Computed values

Compound  Space group  Functional  ε′(633 nm)  Optical dielectric constant (imaginary part, 633 nm)
Ni₆GaAl₂  P3̄m1  r2SCAN  -7.3  15
La₂PdCu₃Zn₄  P4̄m2  r2SCAN  -13  13
YNbB₃  P2₁/m  r2SCAN  1.6  20
CaLaNi₂Al₄  Amm2  r2SCAN  1.2  16
Ba₂Ag₅Zn₅  Pmmm  r2SCAN  -13  14
Sc₂ZrCu  P4/mmm  r2SCAN  -2.5  16
Sb2Te3  Fdd2  r2SCAN+rVV10  1.4  36
Cu₂Zn₈Ga  C2/m  r2SCAN  -22  44
NiCuSn₂  P2₁/m  r2SCAN  -8.5  23
Nb₂Ru₃Zn  Cmmm  r2SCAN  23  33
Fe2MnGe  Fm-3m  r2SCAN  0.28  26
RbPtP  P6̄m2  r2SCAN+rVV10  -9.1  6.9
MnRhIr₂  P4/mmm  r2SCAN  -17  34
Y₂Pd₄CuSb₃  P4̄m2  r2SCAN  -0.29  10
In₅GaSn  Imma  r2SCAN  -41  18
Sc₂MgIr₂  Immm  r2SCAN  4.0  17